Simulation summary

[SevenNet-l3i5 (machine-learned potential)] Y₂Sc₅GaN₈ (P4/mmm, no. 123), (001)-plane biaxial strain: +1%: volume per atom = 12.4 A^3/atom
[PBEsol] PbFCl-type CaFBr (P4/nmm, no. 129): volume per atom = 19.8 A^3/atom
[r²SCAN+D3(BJ)] InGa₅Se₆ (Cm, no. 8): volume per atom = 25.3 A^3/atom
[PET-OMat-S (machine-learned potential)] ZrTiS₄ (P4̄m2, no. 115), at 12 GPa: volume per atom = 17.7 A^3/atom